Computed values

| Compound | Space group | Functional | Formation energy [eV atom⁻¹] |
|---|---|---|---|
| Li8Be4SnGe3 | P-43m | HSE06 | -0.22 |